Simulation summary

At the r2SCAN+rVV10 level, triclinic C7H9AgF4O4S2 in #2 shows a hole effective mass at 7 degrees from the direction perpendicular to the bc plane of 2.0 m₀ and an effective hole mass along a direction 2 degrees from the crystallographic b axis of 4.7 m₀.